We ran PBEsol ΔSCF on r2SCAN geometries on Te on Si's site next to interstitial O in diamond cubic Si (Fd-3m) (charge +2, atom: Te with 4 Si at 2.57 to 2.63 Å and 1 O at 3.04 Å, part of the defect) (remark: such values missed their lab check, which had only other elements; one k-point can split like atoms by about 0.3 eV) and found that its Te 3d core-level shift with respect to Te_Si in the +2 charge state is -0.15 eV.